First-principles data

When the (110) face of Sc3Cu2 in No. 123 (slab thickness = 9.1 Å) is calculated with r2SCAN+D3(BJ)-ATM, the work function φ is 3.40 eV. We ran r2SCAN on the (100) face of IrB in No. 63 (slab thickness = 10.1 Å) and found that its work function φ is 4.98 eV. When the (100) face of SrHfIr2Al in No. 119 (slab thickness = 4.2 Å) is calculated with r2SCAN, the work function φ is 3.26 eV. When the (10-10) face of NbCo2 in No. 194 (slab thickness = 12.2 Å) is calculated with r2SCAN (remark: doubtful), the work function φ is 4.11 eV. We ran LDA on the (10-10) face of MgScNi in No. 189 (slab thickness = 12.1 Å) and found that its work function φ is 3.56 eV. We ran r2SCAN+SOC on the (100) face of RuB in No. 71 (slab thickness = 5.8 Å) and found that its work function φ is 4.63 eV. When the (110) face of CrRu5Al4 in No. 123 (slab thickness = 4.2 Å) is calculated with PBEsol, the work function φ is 4.81 eV. When the (0001) face of Ni2AgSn4 in No. 166 (slab thickness = 8.8 Å) is calculated with HSE06, the work function φ is 4.21 eV. When the (100) face of Y4InSe3 in No. 139 (slab thickness = 14.5 Å) is calculated with r2SCAN, the work function φ is 3.21 eV. We ran BEEF-vdW on the (010) face of TiPtSi2 in No. 31 (slab thickness = 5.6 Å) and found that its work function φ is 4.50 eV. When the (101) face of Sc2Cu2Bi in No. 127 (slab thickness = 10.0 Å) is calculated with HSE06, the work function φ is 3.26 eV. When a (010) thin film of VMo3 (around 9 Å thick, {110} surface in the parent cubic setting, substitutional Nb on the outermost V sites) is calculated with vdW-DF3-opt2, the work function φ is 4.86 eV. We ran r2SCAN on As substituting for Se (next to 3 Al) in a sheet of InAlSe3 (2.78% As) (remark: doubtful) and found that its work function φ is 6.57 eV. We ran rev-vdW-DF2 on the (110) surface of Mg4Rh5Zn in P4/mmm (8.7 Å film) and found that its work function φ is 4.68 eV. When O substituting for F (site 1 of 2) in a sheet of PdTaF6 (1 in 24) is calculated with PBEsol, the work function φ is 6.19 eV. We ran MS-B86bl on the (110) face of MnNiSn in No. 216 (slab thickness = 10.2 Å) and found that its work function φ is 4.21 eV. When the (100) face of Fe5Ir in No. 65 (slab thickness = 4.0 Å) is calculated with PBEsol, the work function φ is 4.90 eV. We ran HSE06 on the (10-11) face of CoCu in No. 166 (slab thickness = 6.4 Å) and found that its work function φ is 4.40 eV. When the (001) surface of IrBi2 in C2/m (11.4 Å film) is calculated with HSE06, the work function φ is 3.95 eV. When the (101) face of Nb4MoGe3 in No. 140 (slab thickness = 11.3 Å) is calculated with v2-sregTM, the work function φ is 4.15 eV. When a (100) thin film of CaAu2Si2 (~11 Å thick, outermost Au replaced by Ag) is calculated with LDA, the work function φ is 4.50 eV. We ran HSE06 on the (001) face of Ca2ScO3 in No. 71 (slab thickness = 19.7 Å) and found that its work function φ is 3.42 eV. When the (101) surface of BaSr2In3 in P4/mmm (7.7 Å film) is calculated with LDA, the work function φ is 3.14 eV. We ran LDA on the (010) face of Cr4N in No. 43 (slab thickness = 6.9 Å) and found that its work function φ is 4.04 eV.